DFT results

crystal, system, functional, remark, "binding energy of H relative to interstitial H at 5.3 Å into the amorphous In3GaZn2O8, positive for bound, EF at the a-In3GaZn2O8 VBM [eV]", "E_bind (> 0 if bound) relative to interstitial H 5.3 Å into amorphous In3GaZn2O8, EF at mid-gap (a-In3GaZn2O8) [eV]", "E_bind (> 0 if bound) relative to interstitial H 5.3 Å into amorphous In3GaZn2O8, EF at CBM (a-In3GaZn2O8) [eV]"
Ti_In-H complex near the a-Al2O3/a-In3GaZn2O8 interface, 2.3 Å into the amorphous In3GaZn2O8 from interface 1, r2SCAN, one site in one model; not checked against measurements, -0.53, -0.53, -0.53